First-principles data

Within PET-OMAD-S (machine-learned potential), Ta3Sb (Pm-3n) is found to have a formation enthalpy of -0.15 eV atom⁻¹.
SnSeTe (P3m1, #156) was studied in PET-OMat-S (machine-learned potential) (remark: doubtful: it includes the strain energy of another functional's geometry), where its formation enthalpy equals -0.17 eV atom⁻¹.